monoclinic IGZO (P2/m, #10), substitutional manganese impurity at the gallium site (Mn_Ga), Ga and Zn ordered in rows, charge +1, spin 3/2, about Cs symmetry, nucleus: In with 6 O at 2.15 to 2.33 Å, 3.65 Å from the atom with the most spin; HSE06 hybrid DFT; NQCC of ¹¹⁵In 242 MHz; quadrupolar asymmetry parameter ηQ 0.51; Voronoi atomic spin population ρ 0.003 electrons; Ns↑ − Ns↓ in the atom's PAW sphere 0.001 electrons; local p-channel spin population (PAW-sphere projection) 0.002 electrons
bixbyite indium oxide (Ia-3, #206), fluorine–nitrogen defect pair (F_O–N_O), charge +1, spin 1/2, about C1 symmetry, nucleus: In with 5 O at 2.09 to 2.21 Å and 1 N at 2.54 Å, 2.54 Å from the atom with the most spin; HSE06 hybrid DFT (remark: the sign means little, as η is near 1); NQCC of ¹¹⁵In -122 MHz; quadrupolar asymmetry parameter ηQ 0.96